open-framework Si (Si24) (space group Cmcm, No. 63), point defect Ag(Si) (site 1 of 3), 4.17% Ag by TASK => calculated energy gap between occupied and unoccupied states 0.000 eV
monoclinic wolframite ScNbO4, vanadium substitutional on Sc, 1 in 4 by optPBE-vdW => calculated energy gap between occupied and unoccupied states 0.292 eV
ferroelectric LiNbO3, point defect Zr(Li), 1 in 8 by HSE06 => calculated energy gap between occupied and unoccupied states 0.000 eV
nickel tungsten oxide NiWO4 (space group P2/c, No. 13), point defect Y(W), 1 in 4 by r2SCAN+rVV10 (remark: not the ground state) => calculated energy gap between occupied and unoccupied states 0.167 eV
Ga4SnSb2Se (space group I-42m, No. 121) by PBEsol+D3(BJ) => calculated energy gap between occupied and unoccupied states 0.093 eV
CaScCuS2Te (space group Cmcm, No. 63) by GAM => calculated energy gap between occupied and unoccupied states 0.145 eV
strontium hafnium oxide SrHfO3 (space group Cmcm, No. 63), point defect Ce(Sr) (4-fold site), 1 in 8 by HSE06 => calculated energy gap between occupied and unoccupied states 0.000 eV
stannite Cu2HgSnSe4, point defect Pb(Sn), 1 in 5 by r2SCAN+rVV10 => calculated energy gap between occupied and unoccupied states 0.000 eV
SnGe5Si2 (space group I-4), In substituting for Sn, 20% In by GGA-PBEsol => calculated energy gap between occupied and unoccupied states 0.000 eV
Ru-Sn compound Ru3Sn7 (space group Im-3m, No. 229) by HSEsol => calculated energy gap between occupied and unoccupied states 0.000 eV
indium gallium arsenide InGa2As3 (space group C2221, No. 20), point defect Cd(Ga) (site 1 of 2), 1 in 8 by PBEsol+D3(BJ) => calculated energy gap between occupied and unoccupied states 0.000 eV
strontium platinum oxide SrPtO3 (space group Cmcm, No. 63), neutral point defect Vac(O) (4-fold site), 30-atom cell by B1WC => calculated energy gap between occupied and unoccupied states 0.000 eV
Sn3Si5C2Ge6 (space group P1), neutral C vacancy (next to 4 Si), 32-atom cell by LAK => calculated energy gap between occupied and unoccupied states 0.000 eV
ordered PbSn2S1.5Se1.5 (space group P2/m, No. 10) by LDA => calculated energy gap between occupied and unoccupied states 0.000 eV
Nb2Sn3S6Se4 (space group P1, No. 1), point defect In(Sn) (next to 4 S and 2 Se), 1 in 6 by r2SCAN+rVV10 => calculated energy gap between occupied and unoccupied states 0.000 eV
ordered Ga0.75Al0.25P0.375As0.625 (space group Pm, No. 6), neutral point defect Vac(As) (site 2 of 5), 32-atom cell by SCAN+rVV10 => calculated energy gap between occupied and unoccupied states 0.000 eV
Y2SSeH2 (space group P-3m1, No. 164), neutral point defect Vac(Se), 24-atom cell by DD-r2SCANH => calculated energy gap between occupied and unoccupied states 1.411 eV
Rb7Au5O2 (space group Immm), neutral O vacancy, 28-atom cell by GAM (remark: doubtful: a label or description may not fit the structure that was computed) => calculated energy gap between occupied and unoccupied states 0.070 eV
Fe3GaSn2 (space group P6/mmm) by OFR2 => calculated energy gap between occupied and unoccupied states 0.000 eV
SbTe (space group P-3m1, No. 164), point defect P(Sb) (site 2 of 3), 1 in 24 by r2SCAN+rVV10 => calculated energy gap between occupied and unoccupied states 0.053 eV
vanadium tantalum oxide VTaO4 (space group P2/c, No. 13) by TPSSh => calculated energy gap between occupied and unoccupied states 1.531 eV, largest local spin magnetic moment μ_spin 1.816 Bohr magnetons
Ga6P4AsSb (space group Pm), neutral P vacancy (site 4 of 4), 24-atom cell by PBEsol+D3(BJ) => calculated energy gap between occupied and unoccupied states 0.000 eV
Bi3Te2S (space group P-3m1, No. 164), point defect Br(S), 1 in 6 by rVV10 => calculated energy gap between occupied and unoccupied states 0.000 eV
Sc3CrS6 (space group R-3), Br substituting for S, 16.7% Br by HSE06 => calculated energy gap between occupied and unoccupied states 2.002 eV, net spin magnetic moment per cell 4 Bohr magnetons, largest local spin magnetic moment μ_spin 3.614 Bohr magnetons
silver copper bismuth fluoride AgCu2BiF8 (space group I422, No. 97), point defect Fe(Cu), 1 in 4 by HISS => calculated energy gap between occupied and unoccupied states 2.983 eV, net spin magnetic moment per cell 7 Bohr magnetons, largest local spin magnetic moment μ_spin 3.546 Bohr magnetons
ordered In0.375Ga0.5Al0.125N (space group R3m, No. 160), point defect Hg(In) (site 2 of 3), 1 in 9 by HSE06 => calculated energy gap between occupied and unoccupied states 0.000 eV
calcium molybdenum oxide Ca3MoO6 (space group R-3, No. 148), point defect P(O) (site 1 of 2), 1 in 24 by GGA-PBEsol => calculated energy gap between occupied and unoccupied states 0.516 eV
Li9NS3 (space group Pm-3m, No. 221), neutral point defect N(S), 52-atom cell by DD-r2SCANH => calculated energy gap between occupied and unoccupied states 2.752 eV, net spin magnetic moment per cell 1 Bohr magnetons, largest local spin magnetic moment μ_spin 0.547 Bohr magnetons
ordered In0.5Ga0.5As (space group Pmm2, No. 25), neutral point defect In(As) (next to 4 Ga), 24-atom cell by optB88-vdW => calculated energy gap between occupied and unoccupied states 0.000 eV
La-Cu-Ga compound LaCu4Ga (space group F-43m, No. 216), point defect Ni(Cu), 1 in 16 by r2SCAN+rVV10 => calculated energy gap between occupied and unoccupied states 0.000 eV
Ga2AsBi (space group I-42d, No. 122), point defect Ge(Bi), 10% Ge by GGA-PBEsol => calculated energy gap between occupied and unoccupied states 0.000 eV
CaMgGa2 (space group Fm-3m) by r²SCAN => calculated energy gap between occupied and unoccupied states 0.000 eV